DFT results

Q: What does DFT (r2SCAN) give for P-substituted Si₃Ge (P-4m2 host, 1.04% P occupancy of the Si sites, 3.8×10²⁰ dopants per cm³) (ordered alloy, neutral-dopant supercell, site adjacent to 4 Si atoms, cell held at the pristine r2SCAN lattice, -42m point symmetry at the site, spin-orbit coupling omitted) (remark: not checked against measurements; another form is close in energy, and other methods may prefer it)?
A: The doped-to-undoped band velocity ratio at the Fermi surface, corrected for supercell band folding is 1, the unfolded-band spectral weight at k_F is 99 %, the P band character at E_F is 1.0 % and the contribution of the replaced host atom to the band at the Fermi surface before doping is 0.3 %.

Q: What does HSE06 on r²SCAN geometries give for Si:V (Fd-3m, [V] = 7.7×10²⁰ cm⁻³, 1.56% of Si sites) (periodically repeated neutral dopants, lattice constants fixed at the undoped r2SCAN values, no SOC) (remark: not checked against measurements; its carriers are neither clearly free nor bound)?
A: The band velocity relative to the undoped band's, corrected for the dopant array's band folding, valence band, at the level one hole per dopant would reach is 0.75, the Bloch spectral weight retained by the unfolded valence band at the level corresponding to one hole per dopant is 71 %, the fraction of valence-band states on V at the Fermi energy set by one hole per dopant is 15 % and the undoped-host share of the valence band on the replaced atom at the Fermi level for one hole per dopant is 1.6 %.

Q: What does LAK on r²SCAN geometries give for AlP (F-43m) at a substitutional Zn doping level of 3.8×10²⁰ cm⁻³ (Al-site dopant fraction x = 1.56%) (periodically repeated neutral dopants, lattice constants fixed at the undoped r2SCAN values, no SOC) (remark: not checked against measurements)?
A: The doped-to-undoped band velocity ratio at the Fermi surface, corrected for supercell band folding is 0.86, the unfolded-band spectral weight at k_F is 71 %, the Zn band character at E_F is 5.1 % and the contribution of the replaced host atom to the band at the Fermi surface before doping is 0.3 %.

Task: estimate the DFT (r2SCAN) result for wz-CdS (P6_3mc) with 1.39% Cl substitution on the S sublattice, 2.8×10²⁰ cm⁻³ (periodically repeated neutral impurity, at the pure host's r2SCAN+rVV10 lattice constants, SOC not included) (remark: not checked against measurements).
Answer: doped-to-undoped band velocity ratio at the Fermi surface, corrected for supercell band folding 0.99, unfolded-band spectral weight at k_F 98 %, Cl band character at E_F 0.7 % and contribution of the replaced host atom to the band at the Fermi surface before doping 0.7 %

Task: estimate the HSE06 on r²SCAN+rVV10 geometries result for Ta-doped 2H-MoTe₂ (P63/mmc) with 4.17% of Mo sites substituted (5.4×10²⁰ cm⁻³) (layered bulk crystal, periodic neutral dopants, pristine r2SCAN+rVV10 cell, no SOC) (remark: not checked against measurements).
Answer: doped-to-undoped band velocity ratio at the Fermi surface, corrected for supercell band folding 0.94, unfolded-band spectral weight at k_F 76 %, Ta band character at E_F 4.6 % and contribution of the replaced host atom to the band at the Fermi surface before doping 2.9 %

Q: What does LAK on r²SCAN+rVV10 geometries give for Re-doped 2H-MoS₂ (P63/mmc) with 3.12% of Mo sites substituted (5.8×10²⁰ cm⁻³) (layered bulk crystal, periodic neutral dopants, pristine r2SCAN+rVV10 cell, no SOC) (remark: not checked against measurements; the mass is rough, as the band is strongly mixed)?
A: The doped-to-undoped band velocity ratio at the Fermi surface, corrected for supercell band folding is 0.98.

Q: What does TASK on r²SCAN+rVV10 geometries give for Sb-doped 2H-MoTe₂ (P63/mmc) with 2.08% of Te sites substituted (5.4×10²⁰ cm⁻³) (layered bulk crystal, periodic neutral dopants, pristine r2SCAN+rVV10 cell, no SOC) (remark: not checked against measurements; the mass is rough, as the band is strongly mixed)?
A: The doped-to-undoped band velocity ratio at the Fermi surface, corrected for supercell band folding is 1.03.

Q: What does TASK on r²SCAN geometries give for ZnO (P63mc) with Cd on 1.39% of the Zn sites (5.9×10²⁰ cm⁻³) (periodic array of neutral dopants, at the undoped r2SCAN lattice, no spin-orbit coupling) (remark: not checked against measurements)?
A: The conduction band velocity normalized to the undoped band's at the level one electron per dopant would reach (corrected for the dopant array's band folding) is 1, the Bloch spectral weight of the unfolded CB where E_F would lie if each dopant donated one electron is 99 %, the relative Cd weight in conduction-band states at the one-electron-per-dopant filling level is 2.0 % and the projected weight of the undoped conduction band on the atom to be replaced, at the level one electron per dopant would reach is 0.7 %.

Q: What does LAK on r²SCAN geometries give for β-Ga₂O₃ (C2/m) with 8.33% V occupancy of the Ga sublattice (N_V = 3.2×10²¹ cm⁻³) (periodic supercell, dopant charge state q = 0, site next to 6 O, undoped r2SCAN cell parameters, SOC not included) (remark: not checked against measurements)?
A: The conduction band velocity normalized to the undoped band's at the level one electron per dopant would reach (corrected for the dopant array's band folding) is 0.81, the Bloch spectral weight of the unfolded CB where E_F would lie if each dopant donated one electron is 79 %, the relative V weight in conduction-band states at the one-electron-per-dopant filling level is 14 % and the projected weight of the undoped conduction band on the atom to be replaced, at the level one electron per dopant would reach is 4.0 %.

Task: estimate the TASK on r²SCAN geometries result for Be-doped BP (F-43m, 6.25% of B sites substituted, 2.7×10²¹ cm⁻³) (periodically repeated neutral dopants, lattice constants fixed at the undoped r2SCAN values, no SOC) (remark: not checked against measurements).
Answer: doped-to-undoped band velocity ratio at the Fermi surface, corrected for supercell band folding 0.98, unfolded-band spectral weight at k_F 83 %, Be band character at E_F 5.4 % and contribution of the replaced host atom to the band at the Fermi surface before doping 2.6 %

Q: What does HSE06 on r²SCAN geometries give for Mg-doped GaAlAs₂ (P-4m2, 6.25% of Ga sites substituted, 6.8×10²⁰ cm⁻³) (ordered alloy, periodically repeated neutral dopants, lattice constants fixed at the undoped r2SCAN values, no SOC) (remark: not checked against measurements)?
A: The doped-to-undoped band velocity ratio at the Fermi surface, corrected for supercell band folding is 0.96, the unfolded-band spectral weight at k_F is 95 %, the Mg band character at E_F is 0.6 % and the contribution of the replaced host atom to the band at the Fermi surface before doping is 0.9 %.

Q: What does HSE06 on r²SCAN geometries give for cubic SrTiO3 (Pm-3m) with Ce on 6.25% of the Ti sites (1.0×10²¹ cm⁻³) (periodic array of neutral dopants, at the undoped r2SCAN lattice, no spin-orbit coupling) (remark: not checked against measurements; forms that distort the whole host were lower)?
A: The conduction band velocity normalized to the undoped band's at the level one electron per dopant would reach (corrected for the dopant array's band folding) is 1, the Bloch spectral weight of the unfolded CB where E_F would lie if each dopant donated one electron is 75 %, the relative Ce weight in conduction-band states at the one-electron-per-dopant filling level is 0.3 % and the projected weight of the undoped conduction band on the atom to be replaced, at the level one electron per dopant would reach is 6.0 %.

Q: What does TASK on r²SCAN geometries give for AlN (P63mc) with In on 2.78% of the Al sites (1.3×10²¹ cm⁻³) (periodic array of neutral dopants, at the undoped r2SCAN lattice, no spin-orbit coupling) (remark: not checked against measurements)?
A: The conduction band velocity normalized to the undoped band's at the level one electron per dopant would reach (corrected for the dopant array's band folding) is 0.92, the Bloch spectral weight of the unfolded CB where E_F would lie if each dopant donated one electron is 77 %, the relative In weight in conduction-band states at the one-electron-per-dopant filling level is 8.0 % and the projected weight of the undoped conduction band on the atom to be replaced, at the level one electron per dopant would reach is 1.9 %.

Q: What does DFT (r2SCAN) give for BP (F-43m) with Se on 3.12% of the P sites (1.3×10²¹ cm⁻³) (periodic array of neutral dopants, at the undoped r2SCAN lattice, no spin-orbit coupling) (remark: not checked against measurements)?
A: The doped-to-undoped band velocity ratio at the Fermi surface, corrected for supercell band folding is 0.96, the unfolded-band spectral weight at k_F is 88 %, the Se band character at E_F is 4.7 % and the contribution of the replaced host atom to the band at the Fermi surface before doping is 1.9 %.

Q: What does TASK on r²SCAN geometries give for 1.3×10²¹ cm⁻³ O-doped SiC (polytype 4H, P63mc, C-site dopant fraction 2.78%) (charge-neutral periodic doping, quasicubic site bonded to 4 silicon atoms, cell fixed to the undoped r2SCAN lattice, dopant site symmetry m, no spin-orbit interaction) (remark: not checked against measurements; another form is close in energy, and other methods may prefer it)?
A: The conduction band velocity normalized to the undoped band's at the level one electron per dopant would reach (corrected for the dopant array's band folding) is 0.87, the Bloch spectral weight of the unfolded CB where E_F would lie if each dopant donated one electron is 74 %, the relative O weight in conduction-band states at the one-electron-per-dopant filling level is 1.3 % and the projected weight of the undoped conduction band on the atom to be replaced, at the level one electron per dopant would reach is 1.4 %.

Q: What does LAK on r²SCAN geometries give for InSb (F-43m) with Sc on 3.12% of the In sites (4.5×10²⁰ cm⁻³) (periodic array of neutral dopants, at the undoped r2SCAN+rVV10 lattice, no spin-orbit coupling) (remark: not checked against measurements)?
A: The conduction band velocity normalized to the undoped band's at the level one electron per dopant would reach (corrected for the dopant array's band folding) is 0.88, the Bloch spectral weight of the unfolded CB where E_F would lie if each dopant donated one electron is 91 %, the relative Sc weight in conduction-band states at the one-electron-per-dopant filling level is 9.0 % and the projected weight of the undoped conduction band on the atom to be replaced, at the level one electron per dopant would reach is 1.6 %.